Simulation summary

HISS+SOC gives HfPtNiIn(1 1 0) [#216] (11.3 Å film) a calculated Eg of 0.00 eV. LAK predicts that Hf₂PdNiSi₂ [#160] (remark: doubtful) has a me* of 0.78 m0. Measurements on Mg2SiO4 (forsterite, olivine, Pnma) find a band gap of 8.8 eV (approximate). revTPSS gives Mg₂SiO₄ [#122] a calculated width of the largest electronic gap close to EF of 4.502 eV and a calculated occupied-unoccupied gap of 4.502 eV. PBEsol predicts that the (11-20) surface of Ti2V2CN3 [R-3m] (5.9 Å film) has an electron work function of 3.83 eV.